Compound  Symmetry  Case  Functional  Remark  Result
RbCu₄S₃  P4/mmm, #123  -  LDA  doubtful  density of states within about 0.4 eV of the Fermi level 0.430 states/eV per atom
YNi₂Si₂  I4/mmm, #139  point defect Cu_Ni, 10% Cu substitution  GGA-PBE  -  density of states within about 0.4 eV of the Fermi level 0.567 states/eV per atom
ordered Sn₀.₂₅Si₀.₁₂₅Ge₀.₆₂₅  Cm, #8  -  GGA-PBE  -  density of states within about 0.4 eV of the Fermi level 0.093 states/eV per atom; energy of mixing from SnSi3 and SnGe3 in the R3m structure 4.652 meV/atom
FeNiB  Fmmm, #69  -  r²SCAN  -  density of states within about 0.4 eV of the Fermi level 0.594 states/eV per atom; spin polarisation near the Fermi level -42.15 %; largest spin moment on one atom 2.372 μB
ordered Ga₀.₂₅Al₀.₇₅  Cmmm, #65  point defect Ge_Al (next to 8 Al and 4 Ga), sublattice concentration 1/24  optB88-vdW  -  density of states within about 0.4 eV of the Fermi level 0.392 states/eV per atom
ordered Hf₀.₆Zr₀.₄N  C2/m, #12  point defect Sc_Zr, sublattice concentration 1/6  GGA-PBE  -  density of states within about 0.4 eV of the Fermi level 0.307 states/eV per atom
ScNbB₂  Pmn2₁, #31  -  r²SCAN  -  density of states within about 0.4 eV of the Fermi level 0.499 states/eV per atom
ordered InP₀.₅Sb₀.₅  P3m1, #156  point defect P_In⁰ (next to 1 P and 3 Sb), calculated in a cell of 36 atoms  GGA-PBEsol  -  density of states within about 0.4 eV of the Fermi level 0.151 states/eV per atom